Task: estimate the PBEsol result for a 2-atom Ag cluster on α-cristobalite SiO2(101) with 4.9 single silanols per nm² (unreacted with the surface) (remark: the same calculation in r2SCAN+rVV10 missed its lab check; the flat form isn't level).
Answer: energy of the heaped or upright form less the flat-lying form 0.00 eV

Q: What does r2SCAN+rVV10 give for Au_6 on clean GaAs(110) (without surface reaction) (remark: this method missed its lab check; the flat form isn't level)?
A: The energy of the heaped or upright form less the flat-lying form is 0.25 eV.

Q: What does rev-vdW-DF2 give for a 5-atom Cu cluster on monolayer MoS2 (unreacted with the surface) (remark: the same calculation in r2SCAN+rVV10 missed its lab check)?
A: The energy of the heaped or upright form less the flat-lying form is 0.00 eV.

Q: What does rev-vdW-DF2 give for Ta5 cluster adsorbed on the clean (-111) surface of monoclinic HfO2 (without surface reaction) (remark: the same calculation in r2SCAN+rVV10 missed its lab check)?
A: The energy of the heaped or upright form less the flat-lying form is -1.12 eV.

Task: estimate the rev-vdW-DF2 result for In_4/α-Al2O3(0001) (clean surface) (without surface reaction) (remark: the same calculation in r2SCAN+rVV10 missed its lab check; the flat form isn't level).
Answer: energy of the heaped or upright form less the flat-lying form 0.60 eV

Task: estimate the PBEsol result for Fe_5 on clean Ti-terminated TiN(111) (without surface reaction) (remark: the same calculation in r2SCAN+rVV10 missed its lab check; the slab's magnetism may be an artefact; its magnetic state differs between methods).
Answer: energy of the heaped or upright form less the flat-lying form 1.31 eV

Q: What does rev-vdW-DF2 give for a 2-atom Ru cluster on CH3-terminated Si(111), with one CH3 per top-layer Si atom (without surface reaction) (remark: the same calculation in r2SCAN+rVV10 missed its lab check; may include a change of the surface itself; a much lower form may have been missed; rests on an intact structure that is metastable against reacting with the surface; the flat form isn't level)?
A: The energy of the heaped or upright form less the flat-lying form is -0.01 eV.

Q: What does RPBE give for In_3 cluster adsorbed on W(110) (without surface reaction) (remark: the same calculation in r2SCAN+rVV10 missed its lab check)?
A: The energy of the heaped or upright form less the flat-lying form is 0.95 eV.

Q: What does PBEsol give for Au2 on θ-TaN(0001) terminated by a full NH layer in place of the next N (without surface reaction) (remark: the same calculation in r2SCAN+rVV10 missed its lab check; an idealized termination)?
A: The energy of the heaped or upright form less the flat-lying form is -0.38 eV.

Task: estimate the HSE06+D3(BJ)//r2SCAN+rVV10 result for Mo_4 on clean AlN(10-10) (without surface reaction) (remark: the same calculation in r2SCAN+rVV10 missed its lab check; the program warned about an electronic state; the flat form isn't level).
Answer: energy of the heaped or upright form less the flat-lying form 0.92 eV

Q: What does RPBE give for In_5 on clean ZrN(100) (without surface reaction) (remark: the same calculation in r2SCAN+rVV10 missed its lab check; the program warned about an electronic state)?
A: The energy of the heaped or upright form less the flat-lying form is 0.20 eV.

Q: What does r2SCAN+rVV10 give for a 4-atom Al cluster on bare GaN(10-10) (unreacted with the surface) (remark: this method missed its lab check; the program warned about an electronic state)?
A: The energy of the heaped or upright form less the flat-lying form is 1.94 eV.

Task: estimate the RPBE result for Cu_5 adsorbed on the (2×2) O(hcp)/Ru(0001) surface at 0.25 ML O coverage (without surface reaction) (remark: the same calculation in r2SCAN+rVV10 missed its lab check; rests on an intact structure that is metastable against reacting with the surface).
Answer: energy of the heaped or upright form less the flat-lying form 0.29 eV

Q: What does r2SCAN+rVV10 give for Co_3 cluster adsorbed on Cu(111) (without surface reaction) (remark: this method missed its lab check)?
A: The energy of the heaped or upright form less the flat-lying form is 1.21 eV.